Calculated properties

Compound; Symmetry; lab value; Functional; Density [g/cm^3]; E_compound − E_competing phases [meV per atom]; Cohesive energy [eV atom⁻¹]
InHgRbF6; Pmmm; -; r²SCAN+rVV10; 4.88; 88; 3.51
PbSnS3; Pnma; density 5.96 g/cm³ (orthorhombic); r²SCAN+rVV10; 5.96; -17; 3.76
Mg10Si2Sb2Te3; C2; -; DFT (PBE); 3.14; 45; 2.60
MnLiS2; Pnnm; -; DFT (r2SCAN); 3.22; -27; 3.84